Calculated properties

hexagonal La2O3 (P-3m1), oxygen–lanthanum divacancy (Va_O–Va_La), most stable configuration of each charge state by HSE06 (remark: the pair may not be bound; not checked against measurements) → formation enthalpy change ΔH_f of the defect (q = -3, E_F = E_VBM) at -1.5% hydrostatic volumetric strain 182 meV, formation enthalpy change ΔH_f of the defect (q = -3, E_F = E_VBM) at +1.5% hydrostatic volumetric strain -213 meV, formation energy at -2% (001) biaxial strain relative to the unstrained crystal, charge state -3, Fermi level at the valence band maximum 182 meV, formation energy at +2% (001) biaxial strain relative to the unstrained crystal, charge state -3, Fermi level at the valence band maximum -684 meV, change in defect formation energy at -1% strain under uniaxial stress along [100] for charge state -3, most favorable orientation, Fermi level at the VBM -100 meV, change in defect formation energy at +1% strain under uniaxial stress along [100] for charge state -3, most favorable orientation, Fermi level at the VBM -122 meV
dimer-reconstructed Si(100)-(2×1) surface with each dimer atom capped by one H, etch step (*Si)SiF3 → *SiF + SiF2(g) (SiF2 leaving; once the site has reacted with 2 HF), 1.18 nm² supercell by rev-vdW-DF2//r2SCAN+rVV10 (remark: r2SCAN+rVV10 missed its lab check on desorption) → energy of reaction with the products at infinite separation 1.82 eV, product desorption energy 0.30 eV
gaseous ZnCl(OiPr), name: chloro(isopropoxo)zinc by ωB97X-D3(BJ) → Hirshfeld charge on Zn 0.58 e, Hirshfeld charge on Cl -0.30 e, net Hirshfeld charge on the OiPr ligand -0.28 e
sixfold-coordinated site on ScF3(100), reaction Sc(acac)2* + F* → Sc vacancy + ScF(acac)2(g) at a top Sc atom (originally bonded to 6 F), 1.62 nm² supercell by HSE06-D3(BJ)//r2SCAN+rVV10 (remark: not checked against measurements; a state may be metastable; crowded by its periodic images; includes a rearrangement of the surface; the vacancy's form may be peculiar to r2SCAN+rVV10) → etch product desorption energy 4.63 eV
gaseous BiI3, name: bismuth triiodide by PBE0-D3(BJ)//ωB97X-D3(BJ) (remark: not checked against measurements) → vertical IP 8.88 eV, adiabatic ionization energy (rearranged cation) 8.70 eV, electron affinity (adiabatic) 2.57 eV
β-N4Si3, silicon-site platinum (Pt_Si), charge 0, atom: N with 2 Si at 1.70 to 1.71 Å and 1 Pt at 1.88 Å, 1.9 Å from the defect by r2SCAN ΔSCF (remark: such values missed their lab check) → nitrogen 1s core-electron binding energy minus its value at the same site in the defect-free lattice -0.19 eV, N 1s core-level shift with respect to the site-averaged pristine bulk value -0.49 eV, initial-state term of ΔE_B(N 1s) (defective minus perfect crystal, same site) 0.85 eV, core-hole screening component of the nitrogen 1s XPS chemical shift vs. the same crystallographic site in the defect-free crystal -1.04 eV
surface step CHC(O)CHC(C)O* + O* → CC(O)CHC(C)O* + OH* on the (211) face of rhodium by optB88-vdW//rev-vdW-DF2 (remark: not checked against measurements) → ΔE_r (each adsorbed species calculated separately) -0.62 eV
the gas-phase dissociative ionization e⁻ + CF3OCF=CF2 → CF3OCCF2⁺ + F + 2 e⁻, parent molecule: perfluoro(methyl vinyl ether) by PBE0-D3(BJ)//ωB97X-D3(BJ) → thermochemical threshold E_th(0 K) 14.09 eV
amorphous phase of In-Ga-Zn-O with 1:1:4 cation stoichiometry, O atom (bonded to 1 In and 3 Zn; 3.38 Å from the defect) at interstitial H (charge -1; as a hydroxyl; nearest metals Zn at 2.2 Å, Zn at 2.4 Å, Zn at 2.4 Å, Ga at 2.6 Å and In at 2.9 Å) by LAK on r2SCAN geometries (remark: such values missed their lab check; a learned potential made the glass; it may ionize in a larger cell; metals trap two of the electrons, and in HSE06 such forms are almost never as stable as charge +1; the sign means little, as η is near 1) → C_Q (e²qQ/h) of ¹⁷O 2.81 MHz
dissociation of adsorbed RhH(PF3)3 into adsorbed Rh(PF3)3 and an adsorbed H atom on Si-terminated MnP-type RhSi(011) (axes b < a < c) by rev-vdW-DF2 (remark: this method puts whole depositions too far uphill) → ΔE_r (each adsorbed species calculated separately) -0.32 eV
reaction VCl3(SH)(g) + e⁻ → VCl2(SH)⁺(g) + Cl(g) + 2e⁻ by ωB97M-V//ωB97X-D3(BJ) (remark: not checked against measurements; the double hybrid and the other functionals disagree) → thermochemical threshold E_th(0 K) 12.11 eV
bulk GaN (P63mc) in which magnesium occupies 6.25% of the gallium positions (impurity density 2.7×10²¹ cm⁻³), neutral dopants on a regular lattice, r2SCAN cell of the dopant-free crystal, SOC off by LAK on r2SCAN geometries (remark: the same calculation in HSE06 missed its lab check) → theoretical doped-minus-undoped band gap difference using the host-like band edges 0.077 eV
SiBr2N(CH3)2(ads) → SiBrN(CH3)2(ads) + Br(ads) on TiSi(210) (Si termination, b < c < a setting) by rev-vdW-DF2 (remark: not checked against measurements) → ΔE_r (each adsorbed species calculated separately) -0.28 eV
TiCl2_ads → TiCl_ads + Cl_ads on silicon-terminated TiSi2(111) with the C54 structure by rev-vdW-DF2 → d(Ti–Cl) at the transition state for the bond being cleaved 3.36 Å, magnitude of the TS imaginary frequency with the slab atoms held fixed 109 cm⁻¹, q_ads(TS), net Bader charge 0.13 e, zero-point energy correction to the forward activation energy -0.01 eV
amorphous Ga2O3, O atom (bonded to 3 Ga; 2.93 Å from the defect) at an O vacancy holding two H (charge +2; as one H on metal and a hydroxyl; the missing O was bonded to 3 Ga; nearest metals Ga at 1.8 Å, Ga at 1.9 Å, Ga at 2.4 Å, Ga at 3.1 Å and Ga at 3.5 Å) by HSE06 on r2SCAN geometries (remark: such values missed their lab check; a learned potential made the glass) → C_Q (e²qQ/h) of ¹⁷O 5.41 MHz
free pair of neutral neon and strontium atoms, pair energy minus the sum of the isolated-atom energies, lowest state found by scalar-relativistic PBE0 (remark: not checked against measurements) → pair potential V(r) at r = 1.8 Å 3.151 eV, pair potential V(r) at r = 2 Å 1.473 eV, pair potential V(r) at r = 2.2 Å 0.749 eV, pair potential V(r) at r = 2.4 Å 0.429 eV, pair potential V(r) at r = 2.6 Å 0.274 eV, pair potential V(r) at r = 2.8 Å 0.185 eV
Br/Cu(111) with 1.5 Br atoms nm⁻² adsorbed on the originally clean surface, 0.66 nm² supercell by r2SCAN+rVV10 → mean Bader charge on adsorbed Br coordinated to 3 Cu at the fcc site -0.45 e, d_avg(Br–Cu) for fcc-hollow Br adatoms each bound to 3 Cu 2.490 Å
B2SiV5 T2 phase, r2SCAN lattice parameters and atomic positions by r2SCAN + Boltzmann transport with a constant mean free path (remark: this method missed its lab check) → initial slope dρ_H/dB of the ordinary Hall resistivity for B ∥ a at 295 K (negative if electron-like) 4.08 ×10⁻¹⁰ m³/C, initial slope dρ_H/dB of the ordinary Hall resistivity at 295 K for B ∥ c (negative if electron-like) 4.45 ×10⁻¹⁰ m³/C, direction-averaged ordinary low-field Hall coefficient R_H at 295 K (negative for electrons) 4.20 ×10⁻¹⁰ m³/C
otherwise H-covered 4H-SiC(000-1) with bilayer steps, reaction SiH3* → SiH3(g) (desorption of a radical) at a surface Si atom at a step's edge, a neighbouring Si bears H, 2.62 nm² cell by ωB97M-V//r2SCAN+rVV10 (remark: not checked against measurements) → desorption energy (E_des) 3.42 eV
amorphous In-Ga-Zn oxide (In:Ga:Zn = 4:1:1), O atom (bonded to 2 In, 1 Ga and 1 Zn; to 3 In and 1 Ga without the defect; 2.42 Å from the defect) at an O vacancy (charge +2; the missing O was bonded to 2 In and 2 Ga; nearest metals Ga at 2.2 Å, In at 2.3 Å, In at 2.5 Å, Ga at 2.8 Å and Zn at 3.3 Å) by HSE06 on r2SCAN geometries (remark: such values missed their lab check; a learned potential made the glass; includes a lasting rearrangement of the glass) → C_Q (e²qQ/h) of ¹⁷O 2.74 MHz
monoclinic HfO2, hafnium-site phosphorus (P_Hf), q = +1, point group C1 by RPBE at r2SCAN's lattice → average distance between the defect P atom and 4 neighboring O atoms 1.578 Å
elementary step SiHCl3* → SiCl3* + H* at the Co/Si-terminated (100) surface of CoSi by rev-vdW-DF2 (remark: it probably has a faster way to split; an earlier saddle may be higher; further bonds break past the saddle) → d(Si–H) at the transition state for the bond being cleaved 2.49 Å, magnitude of the TS imaginary frequency with the slab atoms held fixed 29 cm⁻¹, q_ads(TS), net Bader charge -0.68 e, zero-point energy correction to the forward activation energy -0.07 eV
AlN(10-10), with one F on each top Al and one H on each top N, after replacing 2.2 N per nm² by 3 F each, 0.93 nm² cell by r2SCAN+rVV10 (remark: a rebuilt layer, which a real surface needn't reach) → average Bader charge before modification on lifted surface Al bonded to 1 added F 2.53 e, mean net Bader charge after modification, lifted surface Al atoms bonded to 1 added F atoms 2.60 e, average length of the intact Al–N back bonds before surface modification (lifted surface Al bonded to 1 added F) 1.893 Å, mean bond length after surface treatment for the retained back bonds to nitrogen of a lifted surface aluminum atom binding 1 added F 1.905 Å
gaseous WFCl5, name: pentachlorofluorotungsten by ωB97M-V//ωB97X-D3(BJ) → Cl(3p) character of the hole left by vertical ionisation 100 %, RMS radius of the orbital vacated by vertical ionization 2.3 Å